DFT results

Formula & Symmetry & Method & Result \\
\hline
La7Ti8VSb8O48 & No. 149 & r2SCANh & volume 13 Å³ per atom \\
NaErF4(101) & No. 141 & r²SCAN & surface energy 0.6 J/m² \\